First-principles data

K2PdBrCl3 (Amm2) by HSE06 (remark: doubtful: it includes the strain energy of another functional's geometry) -> formation energy referenced to the P4/mmm phases of K₂PdBr₄ and K₂PdCl₄ 1.358 meV atom⁻¹